Calculated properties

## Zr6TiV3Ag2 (I4mm)
DFT-PBEsol results
remark: doubtful
mean atomic volume: 19 A^3/atom

## HfTiNi (Pnma, orthorhombic)
DFT-PBEsol results
mean atomic volume: 16 A^3/atom

## ScRu2P2 (I4/mmm, tetragonal)
PET-OMat-S (machine-learned potential) results
mean atomic volume: 15 A^3/atom

## Ag2GeSeTe2 (Cmc21, orthorhombic)
PET-OMAD-S (machine-learned potential) results
mean atomic volume: 28 A^3/atom